Calculated properties

Ta₃W₂Mo [No. 123]; DFT (r2SCAN); unit cell dimension a: 3.224 angstrom; cell parameter along the c axis: 9.659 angstrom; density: 16.64 g/cm3; mean nearest-neighbour distance: 2.788 angstrom
AlGa₃N₂AsSb [No. 25]; DFT (PBEsol) (remark: doubtful: the cell and its end members may not have kept one structure); E_mix (ref. Al₄N₂AsSb and Ga₄N₂AsSb, both Pmm2): 39.49 meV/atom
TaNb₃B₂C₂ [No. 8]; DFT (PBEsol); atomic volume: 10.7 Å^3/atom
La₂Lu₄CuAg [No. 107]; PET-OMat-S (machine-learned potential); G_VRH: 19.72 GPa; VRH-averaged elastic modulus E: 51.74 GPa; highest phonon frequency at q = 0 for the cell used in the calculation: 116.5 cm⁻¹; E_mix (ref. LaLu₂Cu and LaLu₂Ag, both P4mm): 8.560 meV/atom; Poisson's ratio (Hill): 0.312; longitudinal wave velocity of the polycrystalline aggregate: 2.897 km s⁻¹
CsSiS₃ [No. 2], uniaxially strained by +1.5% along [100], zero transverse strain; DFT (r2SCAN); lowest q = 0 optical phonon frequency ν_opt (minus sign if imaginary): 50.79 cm⁻¹; average high-frequency dielectric constant: 4.220; static refractive index n(0) averaged over directions: 2.054
Cs₂CaI₄ [No. 139]; DFT (PBEsol); bulk elastic modulus: 13 GPa
Sc₄OSe₃ [No. 65]; MACE-MPA-0 (machine-learned potential); bulk elastic modulus: 80 GPa
ZrPbO4 [I-4m2]; DFT (PBEsol); static dielectric constant: 14.7
Ga₂Al₂In₃P₇ [No. 44]; PET-OMat-S (machine-learned potential); longitudinal wave velocity of the polycrystalline aggregate: 5.612 km s⁻¹; transverse sound velocity vt of the polycrystalline aggregate: 3.181 km s⁻¹; θD from elastic constants: 370.0 K
Pt₂AgAu [No. 10]; DFT (r2SCAN); E_f: -0.05 eV atom⁻¹
Al3NPAs [P3m1], at 4 GPa; hybrid DFT (HSE06); theoretical band-gap energy: 0.22 eV
Al4AsSb3 [Pmm2]; DFT-LDA; theoretical band-gap energy: 0.78 eV
La₂GaSi₂ [No. 71]; PBEsol+D3(BJ); density of states within about 0.2 eV of the Fermi energy: 0.736 states/eV per atom
ZnV4GaC2 [P-6m2]; N12; density of states within about 0.2 eV of the Fermi energy: 0.508 states/eV per atom
Ag₄Sn₂SeS₃Te₂ [No. 1]; hybrid DFT (HSE06); hole conductivity effective mass (directional harmonic mean): 0.295 mₑ; E_mix (ref. Ag₂SnSe₂Te and Ag₂SnS₂Te, both Cmc21): 0.180 meV/atom
CsNaCdSnS₄ [No. 82]; DFT (r2SCAN); atomic volume: 29.0 Å^3/atom